compound; symmetry; system; theory; result
LuSbO₄; I4₁/a; -; HSE06; electron effective mass 0.37 m_e
BaSnZrTiO6; P4mm; -2.25% biaxial strain in the (001) plane, other dimensions held; PBEsol; "direction-averaged hole mass mh (harmonic mean) 0.639 m_e; E_strained − E_unstrained 16.04 meV/atom; mean in-plane stress (negative in compression) -8.357 GPa"